Simulation summary

r2SCAN gives an orthorhombic Pd2Ge3(100) slab (Pnma, orthorhombic) (film thickness 8.4 Å) a surface formation energy of 1.49 J/m². r²SCAN+rVV10 predicts that a monoclinic Bi3ScO6(010) slab (P21/c, monoclinic) (film thickness 9.2 Å) has a surface formation energy of 0.72 J/m².